With r2SCAN, we obtain for NiBe5O4 (P-4m2) a net spin moment of 0.00 μB per atom.